formula, case, functional, remark, minimum Ru-Ir distance from the solute [Å], atoms-in-molecules (AIM) charge of the Ru solute atom [e], Hirshfeld-partitioned magnetic moment of solute Ru [μ_B], ruthenium solute atomic volume from Voronoi analysis [Å^3]
ruthenium at the coincidence-lattice interface of iridium (111) with the tantalum-terminated (0001) face of WC-type TaN, "most energetically favourable site, 1 impurity atom per 1.02 nm², cell matching 16:13, misorientation 13.9°, strain on TaN 2.7%/2.7%", DFT (r2SCAN), "an idealized interface, with no sites tried inside the TaN", 2.65, 0.36, 0.00, 13.9